DFT results

formula	symmetry	theory	result	experimental value
ScYLi4Si3	Pm	PBE	enthalpy of formation -0.42 eV atom⁻¹	-
CrTlCl3	P2_1/c	PBEsol+DMFT at 600 K, paramagnetic	largest instantaneous local magnetic moment along one axis from DMFT 4.01 Bohr magnetons; maximum persistent local moment μ_loc (one Cartesian component, paramagnetic DMFT) 4.0 Bohr magnetons	-
lithium tetrahydroborate (LiBH4)	I-42m	r2SCAN	enthalpy of formation -0.35 eV atom⁻¹	LiBH4 (Pnma): formation enthalpy = -190.8 kJ/mol (298 K)
magnesium orthosilicate (Mg2SiO4)	Imma	r2SCAN	high-frequency dielectric constant ε∞ (r2SCAN) 2.93	-